A surface Hf atom (bonded to 6 O, and to O of the adsorbate; 1.2 Å below the adsorbate-free surface's top heavy atom) beside intact adsorbed CoCp(CO)2 on bare monoclinic-phase HfO₂ (001) substrate (adsorption density 0.95 nm⁻²) was studied in PBEsol ΔSCF on r2SCAN+rVV10 geometries (remark: its lab check passed, but had no case like this; the surface is metastable, as it has a lower form; a bond of the surface opens; less sure, as electrons probably drifted into a level that the hole pulls down; less sure for a transition metal in a compound), where its core-level Hf 4f7/2 binding-energy shift (relative to the substrate's own line) equals -0.10 eV.